DFT (r2SCAN) run on Ba3Bi4O12 (space group Im-3m), neutral O vacancy finished: M_tot(with vacancy) − M_tot(pristine) = 0.00 μ_B
DFT (r2SCAN) run on Ag₃SiO₄ (space group #161), neutral O vacancy finished: M_tot(with vacancy) − M_tot(pristine) = -1.03 μ_B
DFT (r2SCAN) run on Cu3Au-type ScPt₃, neutral Sc vacancy finished: M_tot(with vacancy) − M_tot(pristine) = 0.00 μ_B
r2SCAN+rVV10 run on LiTl₅Ag₄S₁₀ (space group #12), neutral Ag vacancy finished: M_tot(with vacancy) − M_tot(pristine) = 0.00 μ_B
DFT (r2SCAN) run on rock salt manganese mononitride, neutral N vacancy finished: M_tot(with vacancy) − M_tot(pristine) = 0.04 μ_B
DFT (r2SCAN) run on Ti₄MoN₄ (space group #87), neutral N vacancy finished: M_tot(with vacancy) − M_tot(pristine) = 0.00 μ_B
DFT (r2SCAN) run on TaO(AsO₄) (space group #62), neutral O vacancy finished: M_tot(with vacancy) − M_tot(pristine) = 0.00 μ_B
DFT (r2SCAN) run on Zr₁₃Pd₁₁Cu₂Pb₁₃ (space group #146), neutral Zr vacancy finished: M_tot(with vacancy) − M_tot(pristine) = 0.00 μ_B
r2SCAN+rVV10 run on Y₂CdSe₄ (space group #74), neutral Se vacancy finished: M_tot(with vacancy) − M_tot(pristine) = 0.00 μ_B
DFT (r2SCAN) run on Hf2ZrN (space group P63/mmc), neutral N vacancy finished: M_tot(with vacancy) − M_tot(pristine) = 0.00 μ_B
DFT (r2SCAN) run on Hf₃CoPt₂SnSb₂ (space group #44), neutral Co vacancy finished: M_tot(with vacancy) − M_tot(pristine) = 0.00 μ_B
DFT (r2SCAN) run on RbBaSbO4 (space group P212121), neutral O vacancy finished: M_tot(with vacancy) − M_tot(pristine) = 0.00 μ_B
DFT (r2SCAN) run on Mn₄MoN₅ (space group #194), neutral N vacancy finished: M_tot(with vacancy) − M_tot(pristine) = 0.07 μ_B
DFT (r2SCAN) run on WFeIr2 (space group Cmcm), neutral Fe vacancy finished: M_tot(with vacancy) − M_tot(pristine) = 2.01 μ_B
DFT (r2SCAN) run on Ti₈MoC₆Sb₂ (space group #8), neutral Sb vacancy finished: M_tot(with vacancy) − M_tot(pristine) = -0.91 μ_B
r2SCAN+U run on KNiBO₃ (space group #198), neutral O vacancy finished: M_tot(with vacancy) − M_tot(pristine) = 0.00 μ_B